First-principles data

1. Rh<sub>4</sub>IrZn<sub>5</sub> [P4/mmm]: r2SCAN mean Bader charge (Rh) -0.46 e, mean Bader charge (Ir) -0.65 e, mean Bader charge (Zn) 0.50 e
2. Zr3Ni4Ge2Si2 [Immm]: r2SCAN mean Bader charge (Zr) 1.59 e, mean Bader charge (Ni) -0.53 e, mean Bader charge (Ge) -1.09 e, mean Bader charge (Si) -0.23 e
3. Pd<sub>9</sub>InSb<sub>2</sub> [P4/mmm]: r2SCAN mean Bader charge (Pd) -0.24 e, mean Bader charge (In) 0.81 e, mean Bader charge (Sb) 0.66 e
4. Mg<sub>4</sub>Au<sub>2</sub>Zn [R-3m]: r2SCAN mean Bader charge (Mg) 1.55 e, mean Bader charge (Au) -2.72 e, mean Bader charge (Zn) -0.75 e
5. ScMgNiGa [F-43m]: r2SCAN mean Bader charge (Sc) 1.43 e, mean Bader charge (Mg) 1.57 e, mean Bader charge (Ni) -1.49 e, mean Bader charge (Ga) -1.51 e
6. G-phase Hf<sub>6</sub>Ni<sub>16</sub>Si<sub>7</sub>: r2SCAN mean Bader charge (Hf) 1.58 e, mean Bader charge (Ni) -0.63 e, mean Bader charge (Si) 0.07 e
7. NaMgAlCl6 [P-31c]: r2SCAN mean Bader charge (Na) 0.90 e, mean Bader charge (Mg) 1.74 e, mean Bader charge (Al) 2.48 e, mean Bader charge (Cl) -0.85 e
8. CaMg<sub>2</sub> [Fd-3m]: r2SCAN mean Bader charge (Ca) 1.25 e, mean Bader charge (Mg) -0.63 e